crystal & space group & functional & result \\
\hline
Ta3ReS8 & P-6m2 & rev-vdW-DF2 & formation energy -1.01 eV/atom \\
Sn3SeTe2 & P-3m1 & r²SCAN+rVV10 & formation energy -0.33 eV/atom \\
Ta3WO6 & R3 & GGA-PBEsol & volume per atom 11.2 Å^3/atom \\
NbMo2Ge2Si4 & Fmm2 & r²SCAN & formation energy -0.32 eV/atom \\